First-principles data

Calculations on an isolated sheet of monoclinic InAlCl<sub>6</sub> (C2, #5) (1L) with HISS yield an IP of 9.51 eV.